Calculated properties

Compound, Space group, System, Method, Result
monoclinic Mn2Co8Al3In3, "Pm, No. 6", -, HISS, magnetic moment 1.23 μB per atom
La2Co3PtAs4, P-4m2, "neutral Co-on-La antisite, 30-atom cell", SOGGA, "near-Fermi-level density of states (DOS, window half-width ≈ 0.4 eV) 0.689 states/eV per atom; electron spin polarization in an energy window around EF -16.60 %; total magnetic moment per cell 5.534 Bohr magnetons; maximum local spin moment 1.430 Bohr magnetons"
tetragonal Cs2AgAuF6, "I4/mmm, No. 139", -, DFT (PBEsol), elastic stiffness constant C44 9.63 GPa; polycrystalline Poisson's ratio ν (Hill average) 0.327; polycrystalline longitudinal elastic wave velocity vl 2.823 km s⁻¹; vt (polycrystal) 1.432 km s⁻¹; elastic-constant Debye temperature TD 180.0 K; directionally averaged hole effective mass (harmonic mean) 0.765 m_0
trigonal PoSbBr, "P3m1, No. 156", -, DFT-LDA, compression modulus 36 GPa